{"compound": "In3GaSb4", "space_group": "Cm", "system": "Se substituting for Sb (site 6 of 8), 1 in 24", "method": "GGA-PBEsol", "remark": "doubtful", "energy of substitution [eV]": -0.52}
{"compound": "MnFePd₂Ni₄", "space_group": "Pm", "method": "r²SCAN", "remark": "doubtful: it includes the strain energy of another functional's geometry", "E_form [eV atom⁻¹]": -0.17}
{"compound": "CaNbO₃", "space_group": "R3c", "method": "GGA-PBEsol", "E_form [eV atom⁻¹]": -2.88}
{"compound": "Sc₃Rh₄Zn", "space_group": "R3̄m", "system": "(101̄0) facet, 3.8 Å slab", "method": "GGA-PBEsol", "average DOS within approximately ±0.2 eV of the Fermi level [states/eV per atom]": 0.551}
{"compound": "RhNi₄Al₅", "space_group": "P4/mmm", "system": "(110) facet, 8.2 Å slab", "method": "r²SCAN", "work function φ [eV]": 4.83}
{"compound": "FeCo₆Ge", "space_group": "P6̄m2", "system": "neutral Fe on the Co site (site 1 of 2), simulation box of 24 atoms", "method": "r²SCAN", "M_tot per cell [μB]": 39.18, "max. atomic spin moment ms [μB]": 2.945}
{"compound": "Y₂Sc₄P₂As₃Sb", "space_group": "Cm", "method": "HSE", "calculated energy band gap [eV]": 0.00}
{"compound": "Pd₃Cu₂In", "space_group": "Cmmm", "system": "(010) facet, 18.5 Å slab", "method": "r²SCAN", "average DOS within approximately ±0.2 eV of the Fermi level [states/eV per atom]": 0.274}
{"compound": "In₃Ga₄AlAs₈", "space_group": "Amm2", "system": "neutral Al on the In site (site 1 of 3), simulation box of 32 atoms", "method": "DD-r²SCANH", "calculated maximum gap around the Fermi energy [eV]": 1.069, "calculated energy gap between occupied and unoccupied states [eV]": 1.069}
{"compound": "CaCu₂SiSe₄", "space_group": "I222", "method": "PET-OMat-S+D3(BJ) (machine-learned potential)", "B0 [GPa]": 49}
{"compound": "Hf₃Zr₂SSe₉", "space_group": "P3m1", "system": "Bi incorporated on the Se sublattice (site 1 of 9), site fraction 1/36", "method": "HSE06+D3(BJ)", "calculated energy gap between occupied and unoccupied states [eV]": 0.000}
{"compound": "LuCo₂Ge₂", "space_group": "I4/mmm", "system": "(100) facet, 7.7 Å slab", "method": "r²SCAN+rVV10", "average DOS within approximately ±0.2 eV of the Fermi level [states/eV per atom]": 0.726}
{"compound": "BaSr₃Zn₂", "space_group": "P4mm", "system": "(110) facet, 5.5 Å slab", "method": "GGA-PBEsol", "remark": "doubtful", "average DOS within approximately ±0.2 eV of the Fermi level [states/eV per atom]": 1.028}
{"compound": "Sn₂Cd₂PbSeTe₄", "space_group": "Cmmm", "method": "PET-OMAD-S (machine-learned potential)", "G_VRH [GPa]": 21.25, "aggregate Young's modulus Y (VRH) [GPa]": 55.14, "frequency of the highest optical mode at Γ in the computed cell [1/cm]": 153.7, "ν (Hill average)": 0.298, "longitudinal wave velocity of the polycrystalline aggregate [km s⁻¹]": 3.200, "polycrystalline shear wave velocity [km s⁻¹]": 1.718}
{"compound": "Ag₂SiTe₃", "space_group": "Cmc2₁", "system": "(010) facet, 7.6 Å slab", "method": "HSE12s", "EA [eV]": 3.91}
{"compound": "beta-copper tetraborate", "system": "Al incorporated on the B sublattice (site 2 of 2), site fraction 1/16", "method": "r²SCAN+D3(BJ)-ATM", "M_tot per cell [μB]": 4, "max. atomic spin moment ms [μB]": 0.735}
{"compound": "Sr5CaAs4P2", "space_group": "Amm2", "method": "MACE-MPA-0 (machine-learned potential)", "G_VRH [GPa]": 25.82, "aggregate Young's modulus Y (VRH) [GPa]": 64.64, "frequency of the highest optical mode at Γ in the computed cell [1/cm]": 343.4, "Ca₃As₂P–Sr₃As₂P mixing energy (P6̄2m endmembers as reference) [meV atom⁻¹]": 4.721, "ν (Hill average)": 0.252, "longitudinal wave velocity of the polycrystalline aggregate [km s⁻¹]": 4.427}
{"compound": "MgLaCuGa₂", "space_group": "I4̄m2", "system": "(100) facet, 6.4 Å slab", "method": "r²SCAN+SOC", "work function φ [eV]": 3.52}
{"compound": "Cu₂GeSe₂Te", "space_group": "Imm2", "system": "(100) facet, 8.1 Å slab", "method": "GGA-PBEsol", "work function φ [eV]": 5.01}
{"compound": "HgCr2O4", "space_group": "I41/amd", "system": "neutral Hg vacancy, 28-atom cell", "method": "BEEF-vdW", "M_tot per cell [μB]": 0.002, "max. atomic spin moment ms [μB]": 2.749}
{"compound": "LiBaBi", "space_group": "P63/mmc", "method": "GGA-PBEsol", "remark": "without LO-TO splitting", "highest Γ-point phonon frequency [1/cm]": 320}
{"compound": "Cs₂ZnSnTe₄", "space_group": "I4̄2m", "method": "r²SCAN", "elastic stiffness c33 [GPa]": 53.21, "elastic stiffness c44 [GPa]": 8.59, "ν (Hill average)": 0.262, "longitudinal wave velocity of the polycrystalline aggregate [km s⁻¹]": 2.427, "polycrystalline shear wave velocity [km s⁻¹]": 1.379, "elastic-constant Debye temperature TD [K]": 134.4}
{"compound": "Sr₂Pd₄Zn₅", "space_group": "Fmmm", "system": "In incorporated on the Zn sublattice (site 3 of 3), site fraction 1/15", "method": "BEEF-vdW", "remark": "doubtful: it includes the strain energy of another functional's geometry", "energy of substitution [eV]": 0.28}
{"compound": "Au₄CuGa", "space_group": "Cmmm", "system": "(010) facet, 16.3 Å slab", "method": "r²SCAN", "average distance from each atom to its closest neighbor [Å]": 2.677, "z_max − z_min of the slab's atomic positions [Å]": 14.23, "minimum interatomic distance [Å]": 2.643}